{"compound": "ZrMoSe3Te", "space_group": "P3m1", "system": "+1% biaxial strain in the (0001) plane, other dimensions held", "method": "rVV10", "calculated electronic band gap [eV]": 0.0}
{"compound": "SnS2", "space_group": "I-42d", "method": "HSE12s", "calculated electronic band gap [eV]": 3.0, "measured": "SnS2 (hexagonal, P-3m1): band gap 2.22 eV (300 K)"}
{"compound": "La2ScZrP4", "space_group": "P2/m", "system": "keeping the Y2ScZrP4 lattice", "method": "optB88-vdW", "calculated electronic band gap [eV]": 0.0}
{"compound": "MgTi5", "space_group": "P-6m2", "system": "at 15 GPa", "method": "HSE03", "calculated electronic band gap [eV]": 0.0}